Calculated properties

Crystal, Space group, Case, Functional, Remark, Result
"MoO2Cl2 on GaN(0001), top Ga atoms three-quarters OH-terminated and one-quarter H2O-terminated", -, associative (non-dissociative) adsorption at 0.95 nm⁻², r2SCAN+rVV10, "the slab has an unscreened polarization field; the surface is metastable, as it has a lower form; a bond of the surface opens", "shortest adsorbate–surface Mo–O distance 1.86 Å; shortest adsorbate–surface O–Ga distance 1.90 Å; shortest H-bond distance r(H···O), surface-donated 2.02 Å; largest change in Mo-Cl bond length on adsorption 0.264 Å; largest change in Mo-O bond length on adsorption 0.111 Å"
4H-SiC, -, "N(C)–P(Si) complex, energetically preferred configuration in each charge state", HSE06, the pair may not be bound; not checked against measurements, "change in defect formation energy at -1.5% volumetric strain under hydrostatic deformation, charge state +2, Fermi level at the VBM -104 meV; change in defect formation energy at +1.5% volumetric strain under hydrostatic deformation, charge state +2, Fermi level at the VBM 103 meV; change in defect formation energy at -2% biaxial strain in the (001) plane for charge state +2, with the Fermi level at the VBM -89 meV; change in defect formation energy at +2% biaxial strain in the (001) plane for charge state +2, with the Fermi level at the VBM 404 meV; E_form(ε = -1%) − E_form(ε = 0), uniaxial σ ∥ [100], q = +2, EF = EV, lowest-energy orientation 87 meV; E_form(ε = +1%) − E_form(ε = 0), uniaxial σ ∥ [100], q = +2, EF = EV, lowest-energy orientation 117 meV"
m-HfO2, -, "Ti(Hf)–V(O) complex, charge -2, spin 1, on the O site with 4 Hf at a mean 2.20 Å, about C1 symmetry, nucleus: Hf with 6 O at 2.03 to 2.26 Å, 3.41 Å from the atom with the most spin", PBEsol on HSE06 geometries, -, ∫(ρ↑ − ρ↓) dV over the atom's Voronoi cell 0.048 electrons
unsaturated Ga bond with As_2O back-bonds near the interface of Al2O3 on cation-terminated In0.5Ga0.5As(001), -, "0.5 Å into the In0.5Ga0.5As from interface 2, the lower cation-terminated (001) face of In0.5Ga0.5As against Al2O3, total charge 0, reaction: Ga• + HCl → Ga-Cl + H", r2SCAN, "one path at one site in one model; the dangling bond's spin starts on another atom; the released atom ends up bonded, not free; the products have a lower arrangement; not checked against measurements", EFS relative to neutral DB + HCl(g) -1.05 eV
cubic Al3Lu, Pm-3m, "random distribution of lutetium vacancies, Lu-site fraction 23%, overall site fraction 5.8/100", PBEsol, -, N(EF) 0.30 states/(eV atom)
excess Al atom in non-crystalline LaAlO3, -, midgap Fermi level, PBEsol on r2SCAN geometries, not checked against measurements; a learned potential made the glass, ground-state charge state 3 e
gas-phase dissociation AlCl2(NHtBu)⁻ → AlCl(NHtBu) + Cl⁻, -, -, ωB97M-V//ωB97X-D3(BJ), not checked against measurements, ΔE of dissociation at 0 K 2.17 eV
"In-Ga-Zn oxide (amorphous, 3:1:2 metal atomic ratio)", -, "Ga atom (neighbours O at 1.80, 1.84, 1.85 and 1.87 Å; nearest metal Zn at 2.87 Å), melt-quench model no. 3, without defects", r2SCAN, not checked against measurements; a learned potential made the glass, "Ga 1s binding energy shift in the initial-state approximation, relative to the Ga mean in the pristine film -0.28 eV"
OH-terminated α-cristobalite SiO2(101) bearing 4.9 single Si–OH groups per square nanometer, -, "O atom (in C3H7O2Si; bonded to C; accepting 2 H bonds from O) of the adsorbed product of the step O-SiMe2(NMe2)* + HCOOH → O-SiMe2(O2CH)* + HNMe2 (earlier: SiMe2(NMe2)2 binds at O-H and loses NMe2 as HNMe2), surface coverage 0.61 nm⁻²", r2SCAN+rVV10, the product may have lower forms, "O-C bond distance 1.22 Å; min. accepted H-bond length (H···A, donor O) 1.74 Å; height h above the top non-H atom of the adsorbate-free slab 1.2 Å"
EtOH adsorbed on bare monoclinic WO3(001), -, "coverage 0.92 per nm², intact", rev-vdW-DF2//r2SCAN+rVV10, -, "adsorption energy, negative when adsorption is favourable -1.25 eV"
gas-phase dissociation BMe(OMe) → BMe + OCH3, -, -, CCSD(T)//ωB97X-D3(BJ), not checked against measurements, bond dissociation energy at 0 K 4.60 eV
"In-Ga-Zn oxide (amorphous, 1:1:2 metal atomic ratio)", -, "Ga atom (neighbours O at 1.80, 1.84 and 1.86 Å; H at 1.60 Å; nearest metal In at 2.83 Å; 1.6 Å from the defect) at an O vacancy holding one H (charge +1; as H on metal; the missing O was bonded to 2 Ga and 1 Zn; nearest metals Ga at 1.7 Å, Ga at 1.9 Å, Zn at 2.0 Å, In at 3.2 Å and Zn at 3.4 Å)", r2SCAN ΔSCF, "not checked against measurements; a learned potential made the glass; without the cell's charged background, about 0.2 eV higher per unit of positive charge", XPS chemical shift ΔEb of the Ga 2p level relative to its mean in the defect-free film 0.18 eV
"bare CoSi2(111), ending in a Si-Co-Si trilayer", -, "surface Si atom (bonded to 3 Co and 3 Si, and to O of the adsorbate; 0.1 Å below the adsorbate-free surface's top heavy atom) beside intact adsorbed MeOH, coverage 0.91 per nm²", PBEsol ΔSCF on r2SCAN+rVV10 geometries, "its lab check passed, but had no case like this", "Si 2p3/2 binding energy (referenced to the Fermi level, calibrated to one measured line) 99.76 eV; Si 2p3/2 relative binding energy (substrate line set to zero) 0.19 eV"
BH3 adsorbed on Mo(110) precovered with 10.7 F per nm², -, 1.12 nm² cell, r2SCAN+rVV10//rev-vdW-DF2, "the same calculation in rev-vdW-DF2 missed its lab check on clean surfaces; the layer rearranges into a higher form than its reference, and a lower one may exist; the layer has a lower arrangement that the search missed", "surface binding energy of the adsorbate, Eb (negative if bound) -2.69 eV; E_ads − E_ads(clean surface), positive if weaker 0.49 eV"
"In-Ga-Zn oxide (amorphous, 3:2:1 metal atomic ratio)", -, "O atom (bonded to 3 Ga; 3.18 Å from the defect) at interstitial H (charge +1; as a hydroxyl; nearest metals Ga at 2.4 Å, Zn at 2.5 Å, Ga at 3.1 Å, In at 3.2 Å and Zn at 3.7 Å)", LAK on r2SCAN geometries, such values missed their lab check; a learned potential made the glass, ¹⁷O quadrupolar coupling constant C_Q 3.92 MHz
gas-phase ion-pair formation e⁻ + GeHMe2Cl → GeHMe2⁺ + Cl⁻ + e⁻, -, -, CCSD(T)//ωB97X-D3(BJ), not checked against measurements, thermodynamic threshold energy at 0 K 7.63 eV
an isolated pair of neutral Ne and Cr atoms, -, lowest electronic state found, scalar-relativistic r2SCAN, -, energy of the highest occupied orbital at an internuclear distance of 2.6 Å -3.68 eV; energy of the highest occupied orbital at an internuclear distance of 2.8 Å -3.73 eV
amorphous In-Ga-Zn oxide (In:Ga:Zn = 4:2:3), -, "In atom (bonded to 5 O at 2.06 to 2.23 Å), defect-free, quenched sample 6", r2SCAN with semicore states, "such values missed their lab check, which had only other elements; a learned potential made the glass; the sign means little, as η is near 1", ¹¹⁵In nuclear quadrupole coupling constant (C_Q) 157 MHz
C diffusion along the coincidence interface of Rh(111) with Al-terminated α-Al2O3(0001), -, "3:1 lattice match, 30° rotation, strains of -2.2% and -2.2% in Al2O3", PBEsol, the same calculation in r2SCAN missed its lab check; an idealized interface; the cell's two interfaces act on each other across the thin layer, energy of substitutional C relative to the lowest-energy C configuration there 0.44 eV; energy of interstitial C above the most favourable C configuration there 0.00 eV
B1 MgO, -, "Ni(i), neutral charge state, defect density 1×10²⁰ cm⁻³", r2SCAN + T-matrix and Boltzmann transport, "this method missed its lab check; rough, as an atom is too loosely held to be harmonic", lattice thermal conductivity κL at 300 K for a boundary mean free path of 20 nm 14.4 W m-1 K-1; lattice thermal conductivity κL at 300 K for a boundary mean free path of 100 nm 20.6 W m-1 K-1; lattice thermal conductivity κL at 300 K for a boundary mean free path of 1000 nm 25.6 W m-1 K-1
pristine rhodium (111) substrate, -, "N atom (bonded to 2 C and Hf) of intact adsorbed Hf(NMe2)4, surface coverage 1.01 nm⁻²", r2SCAN on r2SCAN+rVV10 geometries, "the hole is probably overscreened in this small cell; a charge-transfer final state, so the main line may lie higher", "final-state partial charge on N from Bader analysis, including the charge of the core hole -1.18 e; screening electrons gained by the adsorbate with the core hole (Bader count, which overstates charge transfer) 0.71"
diamond-cubic Ge, Fd-3m, "Co(Ge), energetically preferred configuration in each charge state", HSEsol, -, "relaxation volume in charge state 0 -4.0 Å^3; lower bound over defect orientations of the formation energy change per unit tensile biaxial strain in the (001) plane, defect charge 0 -15 meV/%; maximum dE_f/dε over defect orientations for biaxial tensile strain in the (001) plane, charge state 0 104 meV/%; rate of change of the formation energy with uniaxial-stress tensile strain along [110], q = 0, lowest value over orientations -7 meV/%; highest slope of formation energy vs. tensile strain among defect orientations, uniaxial stress along [110], charge 0 51 meV/%"
m-ZrO2, -, "N(O)–H(i) complex, charge -1, spin 1/2, on the O site with 3 Zr at a mean 2.09 Å, about C1 symmetry, nucleus: Zr with 6 O at 2.13 to 2.28 Å, 1 N at 2.17 Å and 1 H at 2.41 Å, with the most spin", PBEsol on HSE06 geometries, not checked against measurements; this charge is never the stable one, quadrupolar coupling constant of ⁹¹Zr 22.1 MHz
a-Ta2O5 (4.7 OH/nm²), -, "reaction O-[C3H9Si]* + MoO2Cl2 → O-MoOCl2(O[C3H9Si])* at a full inhibitor layer of (dimethylamino)trimethylsilane (bound by SiMe3(NMe2) + H* → SiC3H9* + C2H7N; 3.9 per nm²), in-plane cell area 1.27 nm²", optB88-vdW//r2SCAN+rVV10, not checked against measurements; one patch of a glass that a learned potential made; the slab has a lower form, "TS energy relative to separated reactants 1.89 eV; activation barrier from the adsorbed state 2.42 eV; final-state energy with products adsorbed, relative to reactants at infinite separation 0.38 eV"
wz-Al0.67Sc0.33N with a cation-site La concentration of 12.5%, -, "σ = 0, monodomain, single SQS configuration, Al26Sc16La6N48", HSE06, not checked against measurements, stiffness matrix element C11 236 GPa; stiffness matrix element C12 133 GPa; stiffness matrix element C13 117 GPa; stiffness matrix element C33 206 GPa; stiffness matrix element C44 80 GPa
elementary step H2O(ads) + I(ads) → HI(ads) + OH(ads) on the Si-terminated (111) surface of NiSi2, -, -, rev-vdW-DF2, this method missed its lab check; a lower minimum lies just before the saddle; no saddle was found on the path; the top lies below the separated reactants or products, "maximum energy along the proposed reaction path, relative to the separately adsorbed reactants 0.17 eV"
In-Zn-O in the amorphous phase (In:Zn at. ratio 1:3), -, "O atom (bonded to 4 Zn at 1.94 to 2.17 Å), melt-quench model no. 3, without defects", r2SCAN, such values missed their lab check; a learned potential made the glass, ¹⁷O quadrupolar coupling constant C_Q 2.59 MHz; quadrupole asymmetry parameter η 0.33
2H-MoS2, -, Al(i), r2SCAN+rVV10 with HSE06 band edges, a lower state may be missing; such peaks were too low in GaN, "Eem (radiative e⁻ capture, initial charge +2) 0.99 eV"
gas-phase oxidative addition Pt(acac)2 + H2 → PtH2(acac)2, -, acac: acetylacetonate, ωB97X-D3(BJ), -, Hirshfeld charge q_Pt in reactant 1 0.34 e; reactive hydrogen–hydrogen bond length in the second reactant 0.76 Å; H–H Mayer BO (reacting bond of reactant 2) 1.00
cubic Y2O3, Ia-3, "N on O's site, charge +2, spin 1/2, about C1 symmetry, nucleus: O with 4 Y at 2.19 to 2.35 Å, 4.61 Å from the atom with the most spin", DD-PBE0 on HSE06 geometries, -, a_iso(¹⁷O) -2.22 MHz; anisotropic ¹⁷O hyperfine coupling constant b (A∥ = a + 2b) -1.12 MHz; ¹⁷O quadrupole coupling constant -0.85 MHz; ∫(ρ↑ − ρ↓) dV over the atom's Voronoi cell 0.006 electrons
short-circuited thin-film capacitor of (001)-oriented P4mm BaTiO3 contacted by the RuO2 planes of two SrRuO3(001) electrodes, -, "thickness 17 cation planes, terminated by BaO, in-plane biaxial strain -1%, SrRuO3 in the cubic perovskite structure strained to match the ferroelectric, abrupt junctions, single-domain state", r2SCAN+rVV10, not checked against measurements, minimum principal strain of the electrode matched to the film (tensile positive) 0.2 %; maximum in-plane principal strain applied to the electrode to match the film (positive for tension) 0.2 %
Zn/Hf co-substituted wurtzite AlN with cation-site fractions of 4.17% Zn and 4.17% Hf, -, "σ = 0, monodomain, single SQS configuration, Al44Zn2Hf2N48", r2SCAN, not checked against measurements, stiffness matrix element C11 383 GPa; stiffness matrix element C12 139 GPa; stiffness matrix element C13 111 GPa; stiffness matrix element C33 352 GPa; stiffness matrix element C44 115 GPa